Computed values

## Mg3STe2 in P-3m1
PET-OMAD-S+D3(BJ) (machine-learned potential) results
lowest optical phonon frequency at Γ (imaginary shown as negative): 76.15 cm-1